DFT results

compound; case; method; remark; ΔBE(Br 3d5/2) vs. Br bonded to Si in SiBr4(g) [eV]
HfO2(-111) (monoclinic, clean surface); "Br atom (in Br3Si; bonded to Si, and to Hf of the surface; one of 2 alike) of reacted SiBr4 (split into Br3Si (on Hf and O) and Br (on Hf)), surface coverage 0.76 nm⁻²"; HSE06 ΔSCF on r2SCAN+rVV10 geometries; "not checked against measurements; other products may be lower"; -0.62